Simulation summary

Q: What does r²SCAN+rVV10 give for lead diselenide (PbSe2) (P-3m1)?
A: The net spin moment is 0.00 μB per atom.

Task: estimate the r2SCAN result for Ag3As11 (Cm).
Answer: net spin moment 0.00 μB per atom

Q: What does HSE06 give for β-silicon nitride (P63/m)?
A: The net spin moment is 0.00 μB per atom.

Task: estimate the r2SCAN result for KHgSbTe3 (Pmn21).
Answer: net spin moment 0.00 μB per atom

Q: What does r2SCAN give for Mn5Pt7 (Pmmm) (remark: the magnetic order is undecided)?
A: The net spin moment is 0.00 μB per atom.

Q: What does r²SCAN+rVV10 give for TaAsS (Immm)?
A: The net spin moment is 0.00 μB per atom.

Task: estimate the r²SCAN+rVV10 result for PdBi2 (Fm-3m).
Answer: net spin moment 0.00 μB per atom

Task: estimate the r2SCAN result for AgSi2As3 (Cc).
Answer: net spin moment 0.00 μB per atom